Computed values

Within r2SCAN, Y2Sc2Ge2N (I4/mmm) is found to have a G of 66.2 GPa, a Young's modulus (Y) of 163 GPa, a Poisson's ratio ν of 0.23, a ρ_calc of 5.07 g cm⁻³, a bulk modulus of 99.1 GPa and a universal anisotropy index A^U of 0.27.
TlMnCl3 (thallium manganese trichloride) (Pnma, no. 62) was studied in r²SCAN+U+rVV10, where its G equals 13.3 GPa, its Young's modulus (Y) equals 34.8 GPa, its Poisson's ratio ν equals 0.31, its ρ_calc equals 4.93 g cm⁻³, its bulk modulus equals 30.2 GPa and its universal anisotropy index A^U equals 0.58. In experiments on TlMnCl3 (phase not stated), the density is 4.856 g/cm³ (298 K, from lattice constants).
Within r2SCAN, Y3RuIn3Ge2 (yttrium ruthenium indium germanide) (P-62m, no. 189) is found to have an Y-site Vzz of -3.17 ×10²¹ V/m², a ηQ(Y) of 0.94, a Ru-site Vzz of 4.95 ×10²¹ V/m², a ηQ(Ru) of 0.00, a magnitude of the Ru quadrupole coupling constant of 55.0 MHz and a max. NQR freq. (Ru) of 16.5 MHz.
Na3ErSb2Te6 (C2/m) was studied in r²SCAN+rVV10 shifted to the HSE06 gap (remark: 4f levels left out), where its calculated absorption onset relative to the band gap equals 0.31 eV, its photon energy at which the direct absorption coefficient reaches 10 μm⁻¹ equals 2.07 eV and its maximum theoretical PV efficiency for a 0.5-micrometer-thick absorber (direct absorption only) equals 17.6 %.